Calculated properties

Q: What does RPBE//rev-vdW-DF2 give for the reaction of adsorbed Rh(CH2CHCH2)3 with adsorbed O to give adsorbed Rh(CH2CHCH2)2(CH2CHCH) and adsorbed OH on Rh(211) pre-covered with 7.9 O atoms per nm² (supercell area of 1.78 nm²) (remark: the layer rearranges into a higher form than its reference, and a lower one may exist; the barrier may be far too high, as the path may not begin at the reactant's lowest pose)?
A: The activation barrier with respect to the separately adsorbed reactants is 1.62 eV.

Task: estimate the DD-PBE0 on HSE06 geometries result for Si on Hf's site next to Zr on Hf's site in monoclinic HfO2 (P21/c) (charge -1, spin 1/2, about C1 symmetry, nucleus: Hf with 7 O at 2.03 to 2.24 Å, 3.46 Å from the atom with the most spin).
Answer: integrated spin magnetization in the atom's Voronoi volume 0.009 electrons

Q: What does r²SCAN+rVV10 give for the band of the symmetric Si-Cl stretch of Cl bonded to Si (one mode per cell) at the reacting site after the step SiHCl3(g) → SiHCl2* + Cl* (at two bonded surface atoms (bare Ge and bare Ge)) on otherwise hydrogen-terminated Si(110) surface (1.3 nm² surface cell) (remark: the product may have lower forms)?
A: The harmonic normal-mode frequency is 520 cm-1 and the harmonic band position after H → D exchange is 511 cm-1.

Q: What does r²SCAN with half a core hole give for an O atom (of a hydroxyl; neighbours Zn at 2.02 Å (which has 4 O), In at 2.16 Å (5 O), In at 2.34 Å (6 O); H at 1.010 Å; 1.01 Å from the defect) at interstitial H (charge +1; as a hydroxyl; nearest metals Zn at 2.4 Å, Zn at 2.6 Å, Zn at 2.6 Å, In at 2.7 Å and In at 2.8 Å) in amorphous In-Zn-O with In:Zn = 1:2 (remark: such values missed their lab check; a learned potential made the glass)?
A: The O K-edge absorption onset shift relative to the same atom without the defect is 1.57 eV and the defect-induced shift of the same atom's O K-edge absorption centroid is 1.47 eV.